First-principles data

Crystal & Case & Functional & Remark & Result \\
\hline
freestanding polar orthorhombic (Pmn2_1) HfO₂ (011) slab with 5 cation layers & indexed on a 3.4 × 5.1 × 3.8 Å cell, at -3% biaxial strain, bare, faces named by its polarization as cut & r²SCAN+rVV10 & not checked against measurements; the film left that phase as it relaxed, and what it became depends on the search & d_1,2 (cation layers numbered from the P+ surface) 3.223 Å; d_2,3 (cation layers numbered from the P+ surface) 3.242 Å; d_3,4 (cation layers numbered from the P+ surface) 3.242 Å; d_4,5 (cation layers numbered from the P+ surface) 3.223 Å \\
a free-standing (110) film of 2 cation layers cut from α-PbO2-type (Pbcn) GeO2 & indexed on a 4.3 × 5.3 × 4.8 Å cell, bare & r²SCAN+rVV10 & not checked against measurements & d_1,2 (cation layers numbered from the surface, mean of both surfaces) 3.273 Å \\
wurtzite ZnO (0001) slab model (space group P63mc, 6 cation layers, no substrate) & 2×2 cell, with 4 × (Cl⁻ added on the positive face and H⁺ added on the negative face) per 36 Å² cell & r²SCAN+rVV10 & not checked against measurements & d_1,2 (cation layers numbered from the P+ surface) 2.632 Å; d_2,3 (cation layers numbered from the P+ surface) 2.606 Å; d_3,4 (cation layers numbered from the P+ surface) 2.607 Å; d_4,5 (cation layers numbered from the P+ surface) 2.609 Å; d_5,6 (cation layers numbered from the P+ surface) 2.602 Å \\
wurtzite GaN (0001) slab model (space group P63mc, 6 cation layers, no substrate) & 2×2 cell, with 1 × (F⁻ added on the positive face and H⁺ added on the negative face) per 35 Å² cell & r²SCAN+rVV10 & not checked against measurements; the relaxation didn't fully converge; without spin, though a triplet is lower in r2SCAN+rVV10; it may have no barrier to the lower form; only metastable & d_1,2 (cation layers numbered from the P+ surface) 2.566 Å; d_2,3 (cation layers numbered from the P+ surface) 2.586 Å; d_3,4 (cation layers numbered from the P+ surface) 2.581 Å; d_4,5 (cation layers numbered from the P+ surface) 2.584 Å; d_5,6 (cation layers numbered from the P+ surface) 2.595 Å \\
free-standing brookite TiO₂(111) slab with 4 cation layers & indexed on a 9.2 × 5.4 × 5.1 Å cell, with 4 HF taken up on each face per 74 Å² cell & r²SCAN+rVV10 & not checked against measurements & d_1,2 (cation layers numbered from the surface, mean of both surfaces) 3.459 Å; d_2,3 (cation layers numbered from the surface, mean of both surfaces) 3.459 Å \\
a free-standing (100) film of 3 cation layers cut from polar orthorhombic (Pca21) ZrO2 & polar axis c, bare & r²SCAN+rVV10 & not checked against measurements; it may have no barrier to the lower form; only metastable & distance between cation planes 1 and 2, counting from the side with the higher vacuum potential 2.602 Å; distance between cation planes 2 and 3, counting from the side with the higher vacuum potential 2.693 Å \\